First-principles data

N diffusion along the Σ5(310)[001] symmetric tilt GB in bcc W; r2SCAN (remark: this method missed its lab check); N interstitial migration barrier along [001] 1.16 eV; N interstitial migration barrier along [1-30] 1.42 eV